According to rev-vdW-DF2, HfZr2S2Se4 (P3m1) has a bulk modulus of 35 GPa.
According to PBEsol, orthorhombic Y<sub>3</sub>ZrAs<sub>4</sub> (Cmmm) has a bulk modulus of 94 GPa.
At the PBEsol level, BaCa3O4 (Pm-3m) shows a bulk modulus of 99 GPa.
According to vdW-DF-cx, CaSnS3 (Pm-3m) (at 12 GPa) has a bulk modulus of 109 GPa.
At the PET-OMAD-S (machine-learned potential) level, cubic LiNbIrTl (F-43m) (on the lattice of LiNbIrAl) shows a bulk modulus of 256 GPa.
According to PET-OMat-S (machine-learned potential), tetragonal Sc<sub>4</sub>CAs<sub>2</sub> (I4/mmm) (on the lattice of Sc4CSb2) has a bulk modulus of 42 GPa.
According to r²SCAN, trigonal Pb<sub>4</sub>Cd<sub>2</sub>Se<sub>5</sub>Te (P-3m1) has a bulk modulus of 54 GPa.
According to PET-OMAD-S (machine-learned potential), orthorhombic CoRh<sub>2</sub>Te<sub>2</sub>Se<sub>2</sub> (Imma) has a bulk modulus of 116 GPa.